{"formula": "Ti3Zn2Ga", "sg": "No. 65", "xc": "GGA-PBEsol", "V/N [A^3/atom]": 14.9}
{"formula": "TaNiP", "sg": "No. 187", "xc": "r²SCAN", "formation energy [eV per atom]": -0.74}
{"formula": "CaCd5As4", "sg": "No. 164", "xc": "GGA-PBEsol", "V/N [A^3/atom]": 23.0}
{"formula": "Hf2TiFe6Sn3", "sg": "No. 71", "xc": "r²SCAN", "maximum zone-centre phonon frequency ω_max of the modelled cell [cm⁻¹]": 279.2, "enthalpy of mixing ΔH_mix from the Fm-3m end members TiFe2Sn and HfFe2Sn [meV per atom]": 7.021}